Calculated properties

At the GLLB-SC level, a free-standing 2D crystal of indium(II) selenide (biaxial in-plane strain ε = +3%) (remark: doubtful) shows a directional harmonic mean hole mass ⟨1/mh*⟩⁻¹ of 2.639 m₀.
According to LDA+U, MnPO₃ (C2/m, monoclinic) (remark: doubtful) has a directional harmonic mean hole mass ⟨1/mh*⟩⁻¹ of 3.324 m₀.
According to DFT-PBE, Ag₃AsSe₃ (R3c, rhombohedral) has a directional harmonic mean hole mass ⟨1/mh*⟩⁻¹ of 0.575 m₀.
At the GFN1-xTB (tight binding) level, HfSi₅C₆ (P3m1, trigonal) (remark: doubtful) shows a directional harmonic mean hole mass ⟨1/mh*⟩⁻¹ of 1.942 m₀.
According to AM05, β-quartz germanium oxide (P6₂22, hexagonal) (remark: doubtful) has a directional harmonic mean hole mass ⟨1/mh*⟩⁻¹ of 3.760 m₀.
At the RPBE level, cubic aluminium arsenide (uniaxial strain ε = +1.5% along [111]) shows a directional harmonic mean hole mass ⟨1/mh*⟩⁻¹ of 0.239 m₀.
At the DFT (LDA) level, MnCdSe₂ (Cm, monoclinic) (uniaxial strain ε = +1.5% along [001]) (remark: doubtful) shows a directional harmonic mean hole mass ⟨1/mh*⟩⁻¹ of 0.372 m₀.
According to DFT-PBE, ScAgKCsCl₆ (P4/nmm, tetragonal) has a directional harmonic mean hole mass ⟨1/mh*⟩⁻¹ of 0.845 m₀.
According to rVV10, ZnSnO₂ (P4mm, tetragonal) (remark: doubtful) has a directional harmonic mean hole mass ⟨1/mh*⟩⁻¹ of 1.298 m₀.
According to PBEsol+D3(BJ), Al₃InMg₂O₈ (Cm, monoclinic) (-2.4% equibiaxial strain in (100)) (remark: doubtful) has a directional harmonic mean hole mass ⟨1/mh*⟩⁻¹ of 3.876 m₀.
At the GFN1-xTB (tight binding) level, ZrSi₅N₈ (Pm, monoclinic) shows a directional harmonic mean hole mass ⟨1/mh*⟩⁻¹ of 2.101 m₀, an isotropic shear modulus μ (Hill approximation) of 52.44 GPa, a Young's modulus (Voigt–Reuss–Hill average) of 141.2 GPa, a Poisson's ratio (Voigt–Reuss–Hill average) of 0.346 and an isotropic aggregate VP of 8.111 km s⁻¹.
According to DFT-PBEsol, GeZr2TiO8 (I-4) (on the lattice of HfZr2TiO8) has a directional harmonic mean hole mass ⟨1/mh*⟩⁻¹ of 2.250 m₀.
According to DFT-PBE, Nb₂KRbO₆ (P4/mmm, tetragonal) (uniaxial strain ε = +0.8% along [001]) (remark: doubtful) has a directional harmonic mean hole mass ⟨1/mh*⟩⁻¹ of 1.524 m₀.
According to DFT-r2SCAN, cubic perovskite calcium titanium trioxide (under 1.5 GPa pressure) (remark: doubtful) has a directional harmonic mean hole mass ⟨1/mh*⟩⁻¹ of 1.144 m₀.
At the revPBE level, chalcopyrite magnesium silicon nitride (uniaxial strain ε = +0.5% along [001]) (remark: doubtful: the differences between the cells may be largely numerical noise or rounding) shows a directional harmonic mean hole mass ⟨1/mh*⟩⁻¹ of 1.450 m₀.
At the DFT-PBEsol level, Zr₂SrBaO₆ (Pmm2, orthorhombic) (uniaxial strain ε = -3% along [001]) (remark: doubtful) shows a directional harmonic mean hole mass ⟨1/mh*⟩⁻¹ of 1.239 m₀.
According to r²SCAN+rVV10, dicesium trisulfide (Cmc2₁, orthorhombic) ([010], [001] shear strain component = +3.6%) has a directional harmonic mean hole mass ⟨1/mh*⟩⁻¹ of 3.152 m₀, a strain-induced change in total energy of 0.923 meV atom⁻¹ and a shear component of the stress tensor of 0.243 GPa.
At the DFT-PBE level, rock salt magnesium monoxide (under 6 GPa pressure) shows a directional harmonic mean hole mass ⟨1/mh*⟩⁻¹ of 0.864 m₀.
According to DFT-PBEsol, Al₃As₂Sb (P3m1, trigonal) (+1% equibiaxial strain in (101̄0)) has a directional harmonic mean hole mass ⟨1/mh*⟩⁻¹ of 0.220 m₀, a strain-induced change in total energy of 1.952 meV atom⁻¹ and a half-trace of the in-plane stress tensor (compression negative) of 1.248 GPa.
According to LDA+U, rhodochrosite (MnCO3) (R-3c) has a directional harmonic mean hole mass ⟨1/mh*⟩⁻¹ of 2.090 m₀ and a max. atomic spin moment ms of 4.609 μB. Experimentally, MnCO3 (R-3c) has an ordered moment of 5 μB (calcite, for Mn).
At the LAK level, Pb2WO5 (C2/m) shows a directional harmonic mean hole mass ⟨1/mh*⟩⁻¹ of 2.034 m₀.
According to DFT-PBEsol, a sheet of MoTe2 (+0.8% uniaxial strain in its plane, at right angles to a shortest lattice vector) has a directional harmonic mean hole mass ⟨1/mh*⟩⁻¹ of 0.680 m₀, a strain-induced change in total energy of 0.550 meV atom⁻¹ and a uniaxial stress as force per unit width (positive for tension) of 0.684 N/m.
At the DFT-PBE level, Mg₂PbSSe₂ (P3̄m1, trigonal) shows a directional harmonic mean hole mass ⟨1/mh*⟩⁻¹ of 0.354 m₀, an isotropic shear modulus μ (Hill approximation) of 32.21 GPa, a Young's modulus (Voigt–Reuss–Hill average) of 81.62 GPa, a stiffness matrix element C11 of 93.04 GPa and a stiffness matrix element C12 of 38.37 GPa.
According to AM05, c-zirconium oxide has a directional harmonic mean hole mass ⟨1/mh*⟩⁻¹ of 0.697 m₀.
According to r²SCAN+rVV10, fergusonite yttrium orthoniobate (C2/c, monoclinic) (uniaxially strained by +2.25% along [001], zero transverse strain) has a directional harmonic mean hole mass ⟨1/mh*⟩⁻¹ of 1.696 m₀.
According to DFT-PBE, HgLu₂S₄ (Fd3̄m, cubic) has a directional harmonic mean hole mass ⟨1/mh*⟩⁻¹ of 0.245 m₀, an isotropic shear modulus μ (Hill approximation) of 23.53 GPa, a Young's modulus (Voigt–Reuss–Hill average) of 62.87 GPa, a stiffness matrix element C11 of 85.07 GPa and a stiffness matrix element C12 of 53.37 GPa.
According to PW91, Hf2ZrTiO8 (P-42m) (-2.4% biaxial strain in the (001) plane) (remark: doubtful) has a directional harmonic mean hole mass ⟨1/mh*⟩⁻¹ of 2.442 m₀.
At the WC level, anatase (titanium(IV) oxide) (under 9 GPa pressure) shows a directional harmonic mean hole mass ⟨1/mh*⟩⁻¹ of 1.361 m₀. Experiment gives TiO2 (anatase, I41/amd) at ambient pressure a hole mass of 0.8 m_e (298 K).
At the DFT-PBEsol level, Sr2CaHf3O9 (P4/mmm) (at 4.5 GPa) (remark: doubtful) shows a directional harmonic mean hole mass ⟨1/mh*⟩⁻¹ of 1.211 m₀.
According to TPSS, a sheet of HgBr2 has a directional harmonic mean hole mass ⟨1/mh*⟩⁻¹ of 1.311 m₀.
At the DFT-r2SCAN level, a free-standing 2D crystal of GaIn₃Se₃S (remark: doubtful) shows a directional harmonic mean hole mass ⟨1/mh*⟩⁻¹ of 3.420 m₀.
At the SCAN level, Zn₄MgO₅ (I4̄m2, tetragonal) (under 2.5 GPa pressure) shows a directional harmonic mean hole mass ⟨1/mh*⟩⁻¹ of 0.758 m₀.